Calculated properties

At the r²SCAN level, a two-dimensional (2D) nanosheet of Zn2PBr (remark: doubtful: it includes the strain energy of another functional's geometry) shows an E_f of -0.5 eV atom⁻¹.

According to revPBE, RuPtNi2Si4 (Pm) has an atomic volume of 14 A^3/atom.

According to PBE+D3(BJ), a two-dimensional (2D) nanosheet of ordered In0.5Ga0.5S has an E_f of -0.6 eV atom⁻¹.

At the MACE-MPA-0+D3(BJ) (machine-learned potential) level, a two-dimensional (2D) nanosheet of HgPbTe2 (bilayer, 0° twist, Te atop Hg) shows an interlayer binding energy Eb of the two sheets of 0.335 J m-2.

According to LDA, Cu2AgNi (P4/mmm) (remark: doubtful: it includes the strain energy of another functional's geometry) has an E_f of 0.2 eV atom⁻¹.

At the LDA level, SnZrS2Se2 (P3m1) shows an atomic volume of 23 A^3/atom.

According to GGA-PBEsol, VLi2S2 (Fmm2) has an electronic density of states near the Fermi level (within about 0.4 eV) of 0.510 states/eV per atom, a spin polarisation in the vicinity of the Fermi level of 25.78 % and a largest local spin magnetic moment μ_spin of 1.507 μ_B.

According to LDA, a two-dimensional (2D) nanosheet of SnSeTe (180°-twisted bilayer, Te-on-Te stacking) has an electronic density of states near the Fermi level (within about 0.2 eV) of 0.333 states/eV per atom.

According to GGA-PBEsol, ordered SnS0.5Se0.5 (R-3m) has a ρ_calc of 5.794 g/cc, a nearest-neighbor distance averaged over all atoms of 2.903 angstrom, a lattice constant a of 4.138 angstrom, a c lattice constant of 20.20 angstrom and an average distance from Se to its 6 nearest neighbors of 2.965 angstrom.

At the r²SCAN level, a sheet of InTe (two layers, parallel, Te over Te) shows a valence band maximum below the vacuum level of 5.4 eV.

At the GGA-PBE level, rock-salt NaCl (Fm-3m) shows a directionally averaged hole effective mass (harmonic mean) of 1.276 m0.

At the PBEsol+D3(BJ) level, a two-dimensional (2D) nanosheet of Bi2S3 (bilayer, 0° twist, S over deeper-lying S) shows an interlayer binding energy Eb of the two sheets of 0.655 J m-2.

At the r²SCAN level, CdHgAs4 (F222) (1 + 1 superlattice) shows an atomic volume of 26 A^3/atom.

At the PET-MAD-S 1.6 (machine-learned potential) level, AgLi2Bi (Fm-3m) (remark: doubtful: the cell's symmetry or starting geometry may have kept it from a lower structure) shows an E_f of -0.4 eV atom⁻¹.

According to vdW-DF-cx, ordered In0.5Al0.5N (P3m1) has an E_f of -0.7 eV atom⁻¹.

At the r2SCAN+D3(BJ) level, GaAlNP (Pc) (2:2 superlattice) shows an electronic density of states near the Fermi level (within about 0.4 eV) of 0.052 states/eV per atom.

At the PET-OMat-S (machine-learned potential) level, In2AlScN4 (P2/c) (2:2 superlattice) shows an E_f of -0.6 eV atom⁻¹.

According to SevenNet-l3i5 (machine-learned potential), NiMnSTe (P3m1) (remark: doubtful: it relaxed to a cell whose proportions differ from the given one's by over 8%) has a maximum phonon frequency at Γ (simulation cell) of 288.5 1/cm.

At the MACE-MPA-0+D3(BJ) (machine-learned potential) level, GaAlIn2O6 (P-6m2) (1:1 superlattice) shows an E_f of -2.2 eV atom⁻¹.

At the GGA-PBE level, Mg2AuAgCd2 (P-6m2) shows a ρ_calc of 7.968 g/cc, a nearest-neighbor distance averaged over all atoms of 2.846 angstrom, a lattice constant a of 4.801 angstrom, a c lattice constant of 6.037 angstrom and an average distance from Cd to its 11 nearest neighbors of 3.026 angstrom.

According to PET-OMat-S (machine-learned potential), NbTaTi2Si2Ge2 (Pmm2) (1:1 superlattice) has an E_f of -0.3 eV atom⁻¹.

At the SevenNet-l3i5 (machine-learned potential) level, Zn2CdMgO4 (P4/mmm) (2:2 superlattice) shows an atomic volume of 11 A^3/atom.

According to GGA-PBEsol, epsilon-TaN (P-62m) has an electronic density of states near the Fermi level (within about 0.4 eV) of 0.111 states/eV per atom.

At the GGA-PBE level, 2H-AlP shows an atomic volume of 21 A^3/atom.

At the PBE+D3(BJ) level, a two-dimensional (2D) nanosheet of CdCl2 (180°-twisted bilayer, Cl-on-Cd stacking) shows an interlayer binding energy Eb of the two sheets of 0.181 J m-2.

According to PBEsol+D3, a sheet of SbGaSe2Te (two layers, turned 180°, Se over Sb) (remark: doubtful) has an electron work function of 4.1 eV.

At the GGA-PBE level, Hf2AlAsTe2 (P-4m2) shows an atomic volume of 23 A^3/atom.

At the GGA-PBE level, AlSc2BP4 (Pm) shows an E_f of -0.6 eV atom⁻¹.

At the LDA level, WTaN (P3m1) (3:3 superlattice) shows a ρ_calc of 17.09 g/cc, a nearest-neighbor distance averaged over all atoms of 2.146 angstrom, a lattice constant a of 2.900 angstrom, a c lattice constant of 15.16 angstrom, an average distance from Ta to its 3 nearest neighbors of 2.162 angstrom and an average distance from W to its 3 nearest neighbors of 2.138 angstrom.

At the MACE-MPA-0 (machine-learned potential) level, WMnSi2 (Amm2) shows an E_f of -0.1 eV atom⁻¹.

At the PBE+D3(BJ) level, a two-dimensional (2D) nanosheet of Sb2Se2Te (180°-twisted bilayer, Se-on-Te stacking) shows a calculated lowest direct bandgap of 0.526 eV.

At the LDA level, Cr4CN3 (Cmmm) (remark: not the ground state; doubtful: it includes the strain energy of another functional's geometry) shows an E_f of -0.5 eV atom⁻¹.